compound & system & functional & remark & ⁷¹Ga C_Q [MHz] \\
\hline
amorphous InGaZnO4 & Ga atom (bonded to 4 O; 3.84 Å from the defect) at an O vacancy holding two H (charge +2; as one H on metal and a hydroxyl; the missing O was bonded to 3 In and 1 Zn; nearest metals In at 1.8 Å, Zn at 2.0 Å, In at 2.4 Å, In at 2.6 Å and Ga at 3.5 Å) & HSE06 on r2SCAN geometries & such values missed their lab check; a learned potential made the glass; includes a lasting rearrangement of the glass; the sign means little, as η is near 1 & 23.4 \\
amorphous In-Ga-Zn oxide (In:Ga:Zn = 4:2:3) & Ga atom (bonded to 4 O at 1.83 to 1.89 Å), defect-free, quenched sample 5 & HSE06 on r2SCAN geometries & such values missed their lab check; a learned potential made the glass & -14.0 \\